Calculated properties

vapor-phase SiHCl insertion into a bond of TaI5 producing Ta(SiHClI)I4 | ωB97X-D3(BJ) | reacting Ta-I bond length in reactant 1: 2.61 Å | Mayer bond index for the Ta-I bond that reacts in the first reactant: 1.26 | Hirshfeld partial charge on the Ta atom of the first reactant: 0.34 e
an intermediate of the gas-phase protolysis Ta(OH)3I2 + H2O → Ta(OH)4I + HI, singlet, whose only reacting bonds are the old H-O and the new Ta-O | ωB97X-D3(BJ) | tantalum–iodine distance for the bond that the reaction cleaves: 3.91 Å | Mayer bond order of the Ta–I bond broken in the reaction: 0.13 | hydrogen–oxygen distance for the bond that the reaction cleaves: 1.02 Å | Mayer bond order of the H–O bond broken in the reaction: 0.78 | separation of the tantalum and oxygen atoms between which the reaction forms a bond: 2.19 Å | MBO(Ta–O) for the bond formed during the reaction: 0.50
transition state for the protolysis reaction TaI5 + HN(CH3)2 → Ta(N(CH3)2)I4 + HI in the gas phase, 2-step reaction in the singlet state, step 1 | ωB97X-D3(BJ) | tantalum–iodine distance for the bond that the reaction cleaves: 4.06 Å | Mayer bond order of the Ta–I bond broken in the reaction: 0.22 | hydrogen–nitrogen distance for the bond that the reaction cleaves: 1.07 Å | Mayer bond order of the H–N bond broken in the reaction: 0.75 | separation of the tantalum and nitrogen atoms between which the reaction forms a bond: 2.24 Å | MBO(Ta–N) for the bond formed during the reaction: 0.59